DFT results

amorphous InGaZnO4 (cooled at 270 K/ps), O atom (bonded to 2 In, 1 Ga and 1 Zn; 3.69 Å from the defect) at an O vacancy holding one H (charge +1; as H on metal; the missing O was bonded to 1 Ga and 3 Zn; nearest metals Ga at 1.8 Å, Zn at 2.1 Å, Zn at 2.3 Å, Zn at 2.8 Å and Zn at 2.9 Å) by r²SCAN (remark: not checked against measurements; a learned potential made the glass; without the cell's charged background, about 0.2 eV higher per unit of positive charge; with the core hole its sign may differ) -> initial-state O 1s core-level shift (CLS) from the mean O binding energy in the defect-free film -0.14 eV, O 1s BE shift (initial state only, same atom, defective minus pristine) 0.03 eV